Computed values

[ωB97M-V/SMD//B3LYP-D4] aqueous-phase Ge-O bond scission by H3PO4 in the SiGe oxide model cluster Ge(OH)3-OSiH3, 4 additional explicit water molecules, 1 M etchant, associative pathway, not the lowest path found (remark: this method missed its lab check): Gibbs energy barrier at 25 °C (largest rise from the reactants or any minimum reached first) = 60.6 kJ/mol
[r2SCAN-D4/SMD//B3LYP-D4] acid hydrolysis of the Ti–O bond in the TiO2 cluster model Ti(OH)2F-OTi(OH)3 by aqueous H3O⁺, 1 M etchant, +3 explicit H2O, hydrolytic cleavage (remark: this method missed its lab check; the metal has fewer neighbors than in many solids, so may react far more easily than its film; the metal may hold too few waters; ωB97M-V's barriers on metals are below measured ones; forms with a further bridge, which can be much lower, were left out): Gibbs energy barrier at 25 °C (largest rise from the reactants or any minimum reached first) = 54.3 kJ/mol, log10 of the Eyring rate per bond in s⁻¹ (25 °C, 1 mol/L of etchant) = 3.3
[ωB97M-V/SMD//B3LYP-D4] reaction of the OH⁻ anion with Ge(SiH3)(OH)2–SiH3 (model compound for SiGe) that cleaves the Ge–Si linkage in water, etchant 1 mol dm⁻³, 1 additional explicit solvent water, associative mechanism (remark: this method missed its lab check; with so few waters the barrier may be far off; ωB97M-V's barriers for Ge and SiGe are far above those from measured etch rates): Gibbs energy barrier at 25 °C (largest rise from the reactants or any minimum reached first) = 59.1 kJ/mol, log10 of the Eyring rate per bond in s⁻¹ (25 °C, 1 mol/L of etchant) = 2.4, log10 of the second-order Eyring rate constant per bond in L mol⁻¹ s⁻¹ (25 °C, dilute limit) = 4.0
[PBE0-D3(BJ)/SMD//B3LYP-D4] aqueous cleavage of the Si-C bond of Si(OH)2F-CH2SiH3 (a cluster model of SiC or SiCO) by water (helped by NH3), 3 additional explicit H₂O, etchant at 1 mol L⁻¹, associative reaction path (remark: this method missed its lab check): Gibbs energy barrier at 25 °C (largest rise from the reactants or any minimum reached first) = 121.4 kJ/mol, log10 of the Eyring rate per bond in s⁻¹ (25 °C, 1 mol/L of etchant) = -8.5
[PBE0-D3(BJ)/SMD//B3LYP-D4] aqueous oxidation of the Si-H bond of Si(OSiH3)3-H (a cluster model of silicon's native oxide) by Cl2, 3 additional explicit water molecules, 1 M etchant, single-step oxidation (remark: this method missed its lab check): Gibbs energy barrier at 25 °C (largest rise from the reactants or any minimum reached first) = 62.5 kJ/mol, log10 of the Eyring rate per bond in s⁻¹ (25 °C, 1 mol/L of etchant) = 1.8
[PBE0-D3(BJ)/SMD//B3LYP-D4] cleavage of the Si–N bond of the silicon nitride cluster model Si(OH)3-NH2 by HF in aqueous solution, 6 additional explicit H₂O, etchant at 1 mol L⁻¹, associative reaction path (remark: this method missed its lab check; ωB97M-V's Si-N barriers are far below those from measured etch rates): Gibbs energy barrier at 25 °C (largest rise from the reactants or any minimum reached first) = 36.1 kJ/mol, log10 of the Eyring rate per bond in s⁻¹ (25 °C, 1 mol/L of etchant) = 6.5
[ωB97M-V/C-PCM//B3LYP-D4] aqueous Si–Si hydrolysis of the silicon model cluster Si(OH)3–SiF3, 3 additional explicit water molecules, pure water, associative mechanism (remark: this method missed its lab check): Gibbs energy barrier at 25 °C (largest rise from the reactants or any minimum reached first) = 57.9 kJ/mol, log10 of the Eyring rate per bond in s⁻¹ (25 °C, in pure water) = 2.7
[LC-ωPBE-D3(BJ)/SMD//B3LYP-D4] the aqueous oxidation of the In-N bond of InCl2(H2O)-NH2 (a cluster model of InN) by Br2, 3 further explicit waters, etchant at 1 mol/L, multistep oxidation (remark: this method missed its lab check; rough, as its top isn't a saddle; the metal has fewer neighbors than in many solids, so may react far more easily than its film; the metal may hold too few waters; ωB97M-V's barriers on metals are below measured ones): Gibbs energy barrier at 25 °C (largest rise from the reactants or any minimum reached first) = 72.5 kJ/mol, log10 of the Eyring rate per bond in s⁻¹ (25 °C, 1 mol/L of etchant) = 0.1
[PBE0-D3(BJ)/SMD//B3LYP-D4] aqueous Si(OSiH3)(OH)2-OSiH3 + H3PO4 reaction (Si–O cleavage, SiO2 cluster model), 1 further explicit water, etchant at 1 mol/L, a second alternative to the lowest path found, associative path (remark: this method missed its lab check; a structure keeps a stray imaginary mode): Gibbs energy barrier at 25 °C (largest rise from the reactants or any minimum reached first) = 78.0 kJ/mol
[ωB97M-V/SMD//B3LYP-D4] aqueous H3PO4 scission of the Si-O bond of SiF2-O within the cyclic cluster SiF2O(SiH2O)3, a SiO2 model, 3 additional explicit water molecules, 1 M etchant, associative pathway, not the lowest path found (remark: this method missed its lab check): Gibbs energy barrier at 25 °C (largest rise from the reactants or any minimum reached first) = 63.4 kJ/mol
[r2SCAN-D4/SMD//B3LYP-D4] aqueous-phase oxidation of Si(OH)2-Si at its Si-Si bond (edge site, H-passivated Si10 cluster, (100) model) by H2O2 with HF, 3 more explicit waters, c(etchant) = 1 mol/L, etchant preassembled, oxidation in multiple steps (remark: this method missed its lab check): Gibbs energy barrier at 25 °C (largest rise from the reactants or any minimum reached first) = 57.7 kJ/mol, log10 of the Eyring rate per bond in s⁻¹ (25 °C, 1 mol/L of preassociated etchant) = 2.7
[LC-ωPBE-D3(BJ)/SMD//B3LYP-D4] aqueous cleavage of the Si-C bond of Si(OH)-CH2 at a corner of the cage Si4(CH2)6, whose other corners bear H (a cluster model of SiC) by water, 3 additional explicit waters, pure water, dissociative mechanism (remark: this method missed its lab check): Gibbs energy barrier at 25 °C (largest rise from the reactants or any minimum reached first) = 205.9 kJ/mol, log10 of the Eyring rate per bond in s⁻¹ (25 °C, in pure water) = -23.3
[ωB97M-V/C-PCM//B3LYP-D4] HF/H3O⁺ cleavage of the Si-O bond in Si(CH2CH2CF3)(OH)2-OSiH3, a cluster model of a low-k film or silane monolayer, in aqueous solution, microsolvated by 3 additional H2O, c(preassociated etchant) = 1 mol/L, associative path (remark: this method missed its lab check): Gibbs energy barrier at 25 °C (largest rise from the reactants or any minimum reached first) = 79.1 kJ/mol, log10 of the Eyring rate per bond in s⁻¹ (25 °C, 1 mol/L of preassociated etchant) = -1.1
[ωB97M-V/C-PCM//B3LYP-D4] aqueous-phase Si–N bond scission via acidic hydrolysis with H3O⁺ at the Si(NH2)2-NH site of a Si(NH2)2NH(SiH2NH)3 ring cluster representing silicon nitride, 3 additional explicit water molecules, 1 M etchant, associative pathway, not the lowest path found (remark: this method missed its lab check; ωB97M-V's Si-N barriers are far below those from measured etch rates): Gibbs energy barrier at 25 °C (largest rise from the reactants or any minimum reached first) = 67.8 kJ/mol
[ωB97M-V/C-PCM//B3LYP-D4] the aqueous oxidation of the Si-Ge bond of SiH(GeH3)(OH)-GeH3 (a cluster model of SiGe) by peracetic acid with HF, 3 further explicit waters, etchant at 1 mol/L, its parts already together, multistep oxidation (remark: this method missed its lab check; ωB97M-V's barriers for Ge and SiGe are far above those from measured etch rates): Gibbs energy barrier at 25 °C (largest rise from the reactants or any minimum reached first) = 82.4 kJ/mol, log10 of the Eyring rate per bond in s⁻¹ (25 °C, 1 mol/L of preassociated etchant) = -1.6
[LC-ωPBE-D3(BJ)/SMD//B3LYP-D4] combined attack of HF and H3O⁺ in water that cleaves the W–N bond of the oxidized tungsten nitride surface model WO2(OH)-NHWO2OH, extra explicit H2O: 3, etchant: 1 mol/L, preassociated, pathway: metal binds incoming ligand first (remark: this method missed its lab check; the metal has fewer neighbors than in many solids, so may react far more easily than its film; the metal may hold too few waters; ωB97M-V's barriers on metals are below measured ones; forms with a further bridge, which can be much lower, were left out): Gibbs energy barrier at 25 °C (largest rise from the reactants or any minimum reached first) = 33.6 kJ/mol, log10 of the Eyring rate per bond in s⁻¹ (25 °C, 1 mol/L of preassociated etchant) = 6.9
[PBE0-D3(BJ)/SMD//B3LYP-D4] aqueous HO2⁻ oxidation of Si-C in Si(OH)2F-CH3, a cluster model for low-k organosilicate glass, explicit solvation by 3 extra waters, 1 molar etchant, oxidation in more than one elementary step (remark: this method missed its lab check): Gibbs energy barrier at 25 °C (largest rise from the reactants or any minimum reached first) = 112.7 kJ/mol, log10 of the Eyring rate per bond in s⁻¹ (25 °C, 1 mol/L of etchant) = -6.9
[ωB97M-V/C-PCM//B3LYP-D4] Sn–O bond cleavage by HCl in the tin silicate cluster model SnF3-OSi(OH)3 in aqueous solution, extra explicit H2O: 3, etchant: 1 mol/L, preassociated, pathway: metal binds incoming ligand first (remark: this method missed its lab check; the metal has fewer neighbors than in many solids, so may react far more easily than its film; the metal may hold too few waters; ωB97M-V's barriers on metals are below measured ones; forms with a further bridge, which can be much lower, were left out): Gibbs energy barrier at 25 °C (largest rise from the reactants or any minimum reached first) = 42.3 kJ/mol, log10 of the Eyring rate per bond in s⁻¹ (25 °C, 1 mol/L of preassociated etchant) = 5.4
[PBE0-D3(BJ)/SMD//B3LYP-D4] OH⁻/N(CH3)4⁺ etching of the Ge-H bond of the Ge(SiH3)3-H cluster (model for SiGe) in water, associative route in 1 M pre-associated etchant with 3 extra explicit solvent waters, an alternative to the lowest-lying route located (remark: this method missed its lab check; rough, as a constrained structure stands in for a saddle; ωB97M-V's barriers for Ge and SiGe are far above those from measured etch rates): Gibbs energy barrier at 25 °C (largest rise from the reactants or any minimum reached first) = 125.1 kJ/mol
[r2SCAN-D4/SMD//B3LYP-D4] aqueous oxidation of the Si-Si bond of Si(OH)3-Si(OH)3 (a cluster model of silicon) by peracetic acid, explicit solvation by 3 extra waters, 1 molar etchant, oxidation in more than one elementary step (remark: this method missed its lab check): Gibbs energy barrier at 25 °C (largest rise from the reactants or any minimum reached first) = 72.1 kJ/mol, log10 of the Eyring rate per bond in s⁻¹ (25 °C, 1 mol/L of etchant) = 0.2
[LC-ωPBE-D3(BJ)/SMD//B3LYP-D4] the aqueous cleavage of the Si-Si bond of Si(SiH3)(OH)2-SiH3 (a cluster model of silicon) by water, 4 further explicit waters, in pure water, an alternative to the lowest path found, associative path (remark: this method missed its lab check): Gibbs energy barrier at 25 °C (largest rise from the reactants or any minimum reached first) = 102.8 kJ/mol
[ωB97M-V/SMD//B3LYP-D4] aqueous Si(OH)3-OSi(OH)3 + HF reaction (Si–O cleavage, SiO2 cluster model), 6 additional explicit H₂O, etchant at 1 mol L⁻¹, associative reaction path (remark: this method missed its lab check): Gibbs energy barrier at 25 °C (largest rise from the reactants or any minimum reached first) = 44.5 kJ/mol, log10 of the Eyring rate per bond in s⁻¹ (25 °C, 1 mol/L of etchant) = 5.0, log10 of the second-order Eyring rate constant per bond in L mol⁻¹ s⁻¹ (25 °C, dilute limit) = 5.0
[ωB97M-V/SMD//B3LYP-D4] silicon–hydrogen bond cleavage by the OH⁻ ion in water for silicon modeled as a Si(SiH3)3-H cluster, 2 additional explicit water molecules, 1 M etchant, associative pathway, not the lowest path found (remark: this method missed its lab check): Gibbs energy barrier at 25 °C (largest rise from the reactants or any minimum reached first) = 72.4 kJ/mol
[PBE0-D3(BJ)/SMD//B3LYP-D4] neutral hydrolysis of the Ta–N bond of TaO(OH)2-NHTaO(OH)2 (a model cluster for the oxidized tantalum nitride surface) in water, hydrolysis in pure water, 3 additional explicit water molecules (remark: this method missed its lab check; the metal has fewer neighbors than in many solids, so may react far more easily than its film; the metal may hold too few waters; ωB97M-V's barriers on metals are below measured ones; forms with a further bridge, which can be much lower, were left out): Gibbs energy barrier at 25 °C (largest rise from the reactants or any minimum reached first) = 39.8 kJ/mol, log10 of the Eyring rate per bond in s⁻¹ (25 °C, in pure water) = 5.8